Simulation summary

When the gas-phase dissociative ionization e⁻ + WCp(NO) → WCp + NO⁺ + 2 e⁻ is calculated with r2SCAN-D4//ωB97X-D3(BJ) (remark: not checked against measurements; a ground state's spin is unsure; a structure keeps a stray imaginary mode), the thermochemical threshold at 0 K is 13.87 eV.

We ran ωB97M-V//ωB97X-D3(BJ) on the gas-phase dissociative ionization e⁻ + SiCpF → SiF⁺ + Cp + 2 e⁻ (remark: not checked against measurements) and found that its thermochemical threshold at 0 K is 10.51 eV.